* Ba2Mn(HPO4)2(H2PO4)2 in P21/c: r²SCAN+U occupation n_5p per Ba atom 6.0, barycentre of the filled part of the Ba 5p band referenced to the valence band edge Ev -11.37 eV, occupation n_3d per Mn atom 5.1, barycentre of the filled part of the Mn 3d band referenced to the valence band edge Ev -1.72 eV, occupation n_1s per H atom 0.4, barycentre of the filled part of the H 1s band referenced to the valence band edge Ev -8.88 eV
* Tl₂Np₂PuS₆ in C2/m: r²SCAN+rVV10 occupation n_6d per Pu atom 2.2, occupation n_5f per Pu atom 5.2, Pu 5f-band center vs. EF (occupied states) -1.41 eV, occupation n_3p per S atom 4.5, S 3p-band center vs. EF (occupied states) -2.98 eV
* Tl₂Fe₂O₇ in R3̄m: r²SCAN+U occupation n_2p per O atom 4.9, O 2p-band center vs. EF (occupied states) -3.24 eV
* Au₄GaSn in Cmc2₁: r2SCAN meta-GGA occupation n_5d per Au atom 9.7, Au 5d-band center vs. EF (occupied states) -4.74 eV, occupation n_4s per Ga atom 1.4, Ga 4s-band center vs. EF (occupied states) -6.64 eV, occupation n_4p per Ga atom 2.3, Ga 4p-band center vs. EF (occupied states) -4.32 eV
* C₄H₅O₃F₃ in P1̄: r²SCAN+rVV10 occupation n_2p per C atom 2.2, barycentre of the filled part of the C 2p band referenced to the valence band edge Ev -5.11 eV, occupation n_1s per H atom 0.6, barycentre of the filled part of the H 1s band referenced to the valence band edge Ev -5.26 eV, occupation n_2p per O atom 4.7, barycentre of the filled part of the O 2p band referenced to the valence band edge Ev -3.45 eV
* Zr₃Ni₂RuGa₃ in P6̄2m: r2SCAN meta-GGA occupation n_4d per Zr atom 3.1, Zr 4d-band center vs. EF (occupied states) -2.40 eV, occupation n_3d per Ni atom 8.8, Ni 3d-band center vs. EF (occupied states) -2.33 eV, occupation n_4d per Ru atom 7.4, Ru 4d-band center vs. EF (occupied states) -2.41 eV
* La₃Pd₃Al₈ in Immm: r2SCAN meta-GGA occupation n_5d per La atom 2.2, La 5d-band center vs. EF (occupied states) -2.33 eV, occupation n_4f per La atom 0.2, La 4f-band center vs. EF (occupied states) -1.78 eV, occupation n_4d per Pd atom 9.3, Pd 4d-band center vs. EF (occupied states) -3.65 eV
* BaIn2CrF8 in P-1: r²SCAN+U occupation n_5p per Ba atom 5.9, barycentre of the filled part of the Ba 5p band referenced to the valence band edge Ev -11.53 eV, occupation n_5s per In atom 0.8, barycentre of the filled part of the In 5s band referenced to the valence band edge Ev -4.31 eV, occupation n_5p per In atom 0.8, barycentre of the filled part of the In 5p band referenced to the valence band edge Ev -4.04 eV
* Y2ScTe in Amm2: r²SCAN+rVV10 occupation n_5p per Te atom 4.4, Te 5p-band center vs. EF (occupied states) -4.57 eV
* TlSr₂SbO₆ in P2₁/c: r2SCAN meta-GGA occupation n_6s per Tl atom 0.8, barycentre of the filled part of the Tl 6s band referenced to the valence band edge Ev -5.47 eV, occupation n_6p per Tl atom 0.7, barycentre of the filled part of the Tl 6p band referenced to the valence band edge Ev -2.86 eV, occupation n_5s per Sb atom 0.7, barycentre of the filled part of the Sb 5s band referenced to the valence band edge Ev -7.33 eV
* YSc₄S₆ in Cmcm: r2SCAN meta-GGA occupation n_4d per Y atom 1.8, occupation n_3d per Sc atom 1.9, occupation n_3p per S atom 4.8, S 3p-band center vs. EF (occupied states) -4.92 eV
* Ba₃HfV₂O₉ in C2: r²SCAN+U occupation n_2p per O atom 5.1, barycentre of the filled part of the O 2p band referenced to the valence band edge Ev -3.15 eV
* Zr₂CuAuGa₂ in P3m1: r2SCAN meta-GGA occupation n_4s per Ga atom 1.2, Ga 4s-band center vs. EF (occupied states) -6.98 eV, occupation n_4p per Ga atom 2.6, Ga 4p-band center vs. EF (occupied states) -2.88 eV
* Sc₃MgN in P2/m: r2SCAN meta-GGA occupation n_3d per Sc atom 1.8, Sc 3d-band center vs. EF (occupied states) -1.67 eV, occupation n_2p per N atom 4.2, N 2p-band center vs. EF (occupied states) -4.33 eV
* CaHfRh₄Si₄ in P4/mmm: r2SCAN meta-GGA occupation n_5d per Hf atom 2.9, Hf 5d-band center vs. EF (occupied states) -2.66 eV, occupation n_4d per Rh atom 8.4, Rh 4d-band center vs. EF (occupied states) -3.49 eV, occupation n_3p per Si atom 2.9, Si 3p-band center vs. EF (occupied states) -4.13 eV
* Sm₂Rh₃Ge₅ in Ibam: r2SCAN meta-GGA occupation n_5d per Sm atom 2.2, Sm 5d-band center vs. EF (occupied states) -2.71 eV, occupation n_4d per Rh atom 8.4, Rh 4d-band center vs. EF (occupied states) -2.97 eV, occupation n_4s per Ge atom 1.3, Ge 4s-band center vs. EF (occupied states) -9.10 eV